Calculated properties

- trigonal SrIrRhO6 in P-31m: PBEsol density of states within about 0.4 eV of the Fermi level 0.730 states/eV per atom, spin polarisation near the Fermi level 3.57 %, largest spin moment on one atom 0.292 μB
- orthorhombic Sc2Se2Te in Immm: PET-OMat-S (machine-learned potential) lowest optical phonon at the zone centre (negative if imaginary) 40.09 cm⁻¹
- trigonal Pt3Zn2Sn in P-3m1: PET-OMat-S (machine-learned potential) elastic constant C11 215.3 GPa, elastic constant C12 131.2 GPa, elastic constant C13 125.5 GPa, elastic constant C33 124.4 GPa, elastic constant C44 20.27 GPa
- orthorhombic PbPd6Bi in Amm2: vdW-DF2 (remark: doubtful: it includes the strain energy of another functional's geometry) energy of formation -0.05 eV/atom
- tetragonal Sc4CSb2 in I4/mmm: PET-OMat-S (machine-learned potential) energy of formation -0.86 eV/atom
- tetragonal Ti3MnPd4 in P4/mmm: PET-OMat-S (machine-learned potential) energy of formation -0.53 eV/atom
- cubic PdAl2 in Fm-3m: LDA density of states within about 0.2 eV of the Fermi level 0.380 states/eV per atom, mean Fermi velocity 10.63 10⁵ m/s
- hexagonal Rb2AgCuTe2 in P-6m2: r2SCAN mean electron mass 0.12 m_e